[PBEsol on HSE06 geometries] hexagonal gallium(III) nitride, B–Sc complex (B_Ga–Sc_Ga), charge +1, spin 1/2, about Cs symmetry, nucleus: Ga with 4 N at 1.94 to 1.95 Å, 3.49 Å from the atom with the most spin (remark: the isotropic part lacks core polarization): ⁶⁹Ga isotropic hyperfine coupling = -14.2 MHz, dipolar hyperfine coupling T(⁶⁹Ga) (A∥ = A_iso + 2T) = 0.59 MHz
[DFT (PBEsol)] Nb_3/TiN(111)-Ti (clean surface, Ti-terminated), lowest-energy geometry found, no chemical reaction with the support (remark: the same calculation in r2SCAN+rVV10 missed its lab check; includes a change of the slab's own moment; the program warned about an electronic state; the slab's magnetism may be an artefact): E_(N−1) + E_1 − E_N (adsorbed clusters and isolated adatom) = 0.98 eV, E_b = (E_slab + n E_atom − E_cluster/slab)/n = 6.77 eV
[DFT (r2SCAN)] amorphous In-Zn oxide (In:Zn = 1:2), Zn atom (bonded to 4 O at 1.90 to 2.03 Å), defect-free, quenched sample 6 (remark: such values missed their lab check; a learned potential made the glass): ⁶⁷Zn quadrupole coupling C_Q (eQV_zz/h) = 19.9 MHz, quadrupolar asymmetry parameter η_Q = 0.36
[r2SCAN on r2SCAN+rVV10 geometries] hydroxylated monoclinic ZrO₂ (1̄11) facet with 4.5 μ-OH groups per nm², N atom (bonded to 2 N, and to Zr of the surface) of intact adsorbed benzotriazole, at a coverage of 0.75/nm² (remark: at best metastable, as a reacted form is lower; a bond of the surface opens): ground-state Bader charge of N = -0.22 e, N Bader charge (core-hole state, incl. hole charge) = -0.46 e, core-hole-induced increase in the adsorbate's Bader electron count (overestimates CT) = 0.13
[LAK with a full core hole on r2SCAN geometries] amorphous 1:1:4 indium-gallium-zinc oxide, O atom (neighbours Ga at 1.87 Å (which has 4 O), Zn at 2.00 Å (4 O), Zn at 2.07 Å (4 O), Zn at 2.15 Å (4 O); 3.15 Å from the defect) at an O vacancy (charge +2; the missing O was bonded to 1 In, 1 Ga and 2 Zn; nearest metals Zn at 2.6 Å, In at 2.6 Å, Ga at 2.7 Å, Zn at 2.8 Å and Ga at 3.2 Å) (remark: such values missed their lab check; a learned potential made the glass): O K-edge absorption onset shift relative to the same atom without the defect = 0.22 eV, ΔE_centroid (O K-edge XAS, relative to the same atom without the defect) = -0.13 eV
[r2SCAN+rVV10] amorphous silicon oxycarbide with 9% C and no H (modelled as Si42C10O64), reaction Si-C + CH3OH → Si-OCH3 + H-C of one molecule with one Si-C bond, mean over 3 typical bonds (remark: this method missed its lab check on reaction energies; the glass is a bond-switching model): Δ_rE relative to the infinitely separated molecule and glass, negative if exoergic = 0.68 eV
[HSE06 on r2SCAN+rVV10 geometries] polar orthorhombic (Pca21) ZrO2 with Sc on 6.25% of the cation sites and W on 3.12% of the cation sites, stress-free, one quasi-random Zr29Sc2WO64 cell, uniform polarization reversal with oxygen crossing the cation planes, through Pbcm: computed E_g (at the transition state) = 3.95 eV
[DFT (r2SCAN)] amorphous 4:1:1 indium-gallium-zinc oxide, Ga atom (bonded to 4 O; 3.81 Å from the defect) at interstitial H (charge -1; as a hydroxyl; nearest metals Zn at 2.4 Å, In at 2.7 Å, In at 3.1 Å, Ga at 3.1 Å and Ga at 3.2 Å) (remark: not checked against measurements; a learned potential made the glass; it may ionize in a larger cell; metals trap two of the electrons, and in HSE06 such forms are almost never as stable as charge +1; includes a lasting rearrangement of the glass; without the cell's charged background, about 0.2 eV higher per unit of positive charge; with the core hole its sign may differ): initial-state chemical shift of the Ga 1s binding energy from its mean in the defect-free film = 0.08 eV, defect-induced initial-state shift in the Ga 1s binding energy of the same atom = 0.14 eV
[HSE06-D3(BJ)//r2SCAN+rVV10] otherwise H-covered 4H-SiC(000-1), reaction Si2H6(g) → SiH3* + SiH3* (dissociative adsorption) at two neighbouring top atoms (bare C and bare C), 0.98 nm² cell (remark: not checked against measurements): pre-reaction adsorption energy, negative when bound = -0.56 eV, reaction energy ΔE, separated reactants → product = -4.94 eV
[RPBE + transition-state theory with a kT/h prefactor] V_O near the orthorhombic HfO₂(100)/amorphous SiO₂ interface, 5.0 Å into the amorphous SiO2 from interface 1, total charge 0, reaction: Si-Si + H2O → Si-OH + H-Si (remark: one path at one site in one model; may include a change elsewhere in the stack; the start differs between HSE06 and r2SCAN; not checked against measurements): log10 of the ZPE-corrected forward rate constant in s⁻¹ at 125 °C = -2.3, log10 of the ZPE-corrected forward rate constant in s⁻¹ at 400 °C = 4.2
[rev-vdW-DF2] reaction SiH₂I₂* → SiH₂I* + I* on Si-terminated tetragonal MoSi₂(112) precovered with 4.0 PF₃ per nm², surface cell area 1.24 nm² (remark: this method missed its lab check on clean surfaces' barriers; the surface itself rearranges; the layer rearranges into a lower form than its reference; an adsorbed state may be short-lived; the layer has a lower arrangement that the search missed; counts from the reactant's rearranged layer; the top may be too high, as its layer is in a higher form than the reactant's; the search may have missed a lower arrangement of the layer; only an estimate, as no saddle converged): E_a from the adsorbed reactant = 0.41 eV
[rev-vdW-DF2] (101)-oriented alpha-cristobalite SiO₂ with 4.9 Q3 Si-OH surface sites per nm², band of the La-O stretch of OH bonded to La (one mode per cell) at the reacting site after the step La-O-H* + HfCl4 → La-O-HfCl3* + HCl (earlier: LaCp3 binds at O-H and loses Cp as CpH, then H2O replaces the grafted group's Cp with OH, releasing CpH (twice)), cell area 1.6 nm² (remark: such values missed their lab check in r2SCAN+rVV10; the product may have lower forms; less sure, as it couples to atoms that were held): harm. freq. = 472 cm-1
[ωB97M-V with measured sublimation enthalpies] the reaction Ir(hfac)(CO)2(g) + 10 O3(g) + 5/2 H2(g) → Ir(s) + 7 CO2(g) + 10 O2(g) + 6 HF(g), hfac: hexafluoroacetylacetonate (remark: this method missed its lab check): reaction enthalpy at 298 K = -44.21 eV
[rev-vdW-DF2] Rh(CH₂CHCH₂)(CO)₂* → Rh(CH₂CHCH₂)(CO)* + CO* on Rh(211) with 7.5 CO/nm² preadsorbed, surface cell area 1.07 nm²: length of the breaking Rh-C bond in the transition state = 2.35 Å, absolute value of the transition-state imaginary frequency, frozen slab = 134 cm-1, q_Bader(ads) at the TS = -0.03 e, ΔE_ZPE‡ for the forward reaction = -0.03 eV
[optB88-vdW//rev-vdW-DF2] breakdown of SiH(CH₃)₃* into SiH(CH₃)₂* and CH₃* on an Ru(0001) surface carrying a preadsorbed Cl layer of 5.9 atoms per nm², surface cell area 1.02 nm² (remark: the same calculation in rev-vdW-DF2 missed its lab check on clean surfaces' barriers; the barrier may be too high, as the path starts above the reactants' lowest state; only an estimate, as no saddle converged): E_a from the adsorbed reactant = 0.85 eV
[ωB97X-D3(BJ)] bimolecular gas-phase exchange HfI₄ + GeH₄ → HfHI₃ + GeH₃I: molar activation entropy from infinitely separated reactants along the singlet reaction path at 1 bar and 298 K = -144.6 J/(mol K), ΔZPE‡ (singlet, relative to separated reactants) = 6.3 kJ/mol
[hybrid DFT (HSE06)] an O vacancy near the interface of amorphous Al2O3 on ZnO(11-20), 5.6 Å into the ZnO from interface 2, at a site bonded to 4 Zn (remark: one site in one model; a metastable level; this method missed its lab check; includes rebonding): vertical charge transition level above the ZnO VBM (charge +1 → 0) = 2.55 eV, reorganisation energy released in charge state 0 after vertical charge transition from +1 = 1.17 eV, vertical charge transition level above the ZnO VBM (charge 0 → +1) = 0.21 eV, reorganisation energy released in charge state +1 after vertical charge transition from 0 = 1.17 eV, 1D configuration coordinate offset ΔQ, charge states +1/0 = 5.8 amu^½ Å
[HSE06-D3(BJ)//r2SCAN+rVV10 with a ωB97M-V cluster correction] β-phase Si₃N₄(0001) at coverages of 6.0 NH₂ nm⁻² and 6.0 NH nm⁻², reaction N-SiH2(NHtBu)* + NH2 → N-SiH(NHtBu)* + NH3 (hydrogen abstraction by a radical; following N-H* + SiH2(NHtBu)2 → N-SiH2(NHtBu)* + tBuNH2; the grafted Si is bonded to one NH of the surface), 1.50 nm² supercell (remark: not checked against measurements): overall reaction energy ΔE (isolated reactants → isolated products) = -0.73 eV, energy of reaction with all products still adsorbed, relative to the isolated reactants = -0.99 eV, gaseous product desorption energy = 0.26 eV
[one-shot HSE06 on r2SCAN+rVV10 orbitals and geometries] a free-standing (-111) film of 6 cation layers cut from monoclinic (P21/c) ZrO2, with 2 H2O taken up on each face, doped with 2 Gd for Zr and 1 O vacancy per 44 Å² cell, dopants in the second cation layer (remark: not checked against measurements): dopant solution energy (bixbyite Gd₂O₃ consumed, monoclinic ZrO₂ formed) = 0.424 eV per Gd
[hybrid DFT (HSE06)] P21/c monoclinic Hf₀.₅Zr₀.₅O₂ with cation-site Sc (6.25%) and anion-site H (3.12%), no applied stress, one SQS realization with cell contents Hf₁₅Zr₁₅Sc₂O₆₂H₂ (remark: not checked against measurements): computed E_g (counting any defect levels) = 5.53 eV
[r2SCAN ΔSCF on r2SCAN+rVV10 geometries] clean Cu(100) surface, C atom (bonded to 3 H and C; one of 2 alike) of intact adsorbed acetylacetone (enol), at a coverage of 0.99/nm² (remark: not checked against measurements): core-level C 1s binding-energy shift (relative to C bonded to 3 H and C in gaseous Hacac, a mean over 2 such atoms, after adding the adsorbate-free surface's work function) = -1.81 eV, initial-state part of the C 1s shift (relative to C bonded to 3 H and C in gaseous Hacac, a mean over 2 such atoms, after adding the adsorbate-free surface's work function) = 0.63 eV, final-state (screening) part of the C 1s shift (relative to C bonded to 3 H and C in gaseous Hacac, a mean over 2 such atoms, after adding the adsorbate-free surface's work function) = -2.44 eV
[r2SCAN on r2SCAN+rVV10 geometries] clean W(110) surface, N atom (bonded to 2 C and Si, and to W of the surface) of intact adsorbed trimethyl(pyrrolidino)silane, at a coverage of 0.88/nm²: ground-state Bader charge of N = -1.42 e, N Bader charge (core-hole state, incl. hole charge) = -1.28 e, core-hole-induced increase in the adsorbate's Bader electron count (overestimates CT) = 0.42
[RPBE on r2SCAN geometries] bare Ge(111), with adatoms and rest atoms (2×2), recoil ejection of Ge from the surface, kick along the outward normal to the Ge atom, which has 4 Ge-Ge bonds to the surface and is outermost, 1.66 nm² cell at 0 K (remark: the same calculation in r2SCAN missed its lab check on differences between elements' cohesive energies): vertical dissociation energy for removing a neutral germanium atom at fixed geometry = 4.40 eV
[DD-r2SCAN] rutile germania, Tc dopant on a Ge site, most stable configuration of each charge state (remark: the supercell may bias an open shell's anisotropy; not checked against measurements): algebraically smallest eigenvalue of P_ij, the elastic dipole tensor, in the +1 charge state with E_F at the valence-band edge (positive if the crystal expands) = 5.7 eV, elastic dipole P_mid (intermediate eigenvalue, positive for outward expansion of the crystal), charge +1, E_F = VBM = 7.7 eV, largest principal value of the elastic dipole tensor in charge state +1 with the Fermi level at the VBM (positive for lattice expansion) = 13.2 eV